Simulation summary

r2SCAN+rVV10 with HSE06 band edges gives Pnma BaI2(101) on Ia-3 Lu2O3(110) a valence-band offset (BaI2 minus Lu2O3) of 0.161 eV and a conduction-band offset (BaI2 minus Lu2O3) of -1.66 eV.